With r2SCAN+rVV10, we obtain for CBrF3 (bromotrifluoromethane) (Cmc21) a mass density of 2.94 g/cm³, an energy relative to competing phases of 88 meV per atom and an atomisation energy per atom of 3.81 eV per atom. With r2SCAN, we obtain for the (111) surface of palladium cadmium antimonide PdCdSb (F-43m) a surface energy γ of 0.74 J m⁻².